compound	space group	functional	D(E) averaged from about 0.2 eV below to about 0.2 eV above EF [states/eV per atom]	ΔE relative to P63mc [meV atom⁻¹]
AuCaAs	I41md, #109	PBEsol	0.327	75.38